Simulation summary

Compound  System  Functional  Remark  ¹⁷O quadrupole coupling constant (C_Q) [MHz]
reduced-density amorphous InGaZnO4 (ρ = 4.75 g cm⁻³)  O atom (bonded to 2 Ga and 1 Zn at 1.82 to 2.01 Å) (the lower in coupling of 2 such), defect-free quenched configuration #2  HSE06 on r2SCAN geometries  such values missed their lab check; a learned potential made the glass  4.33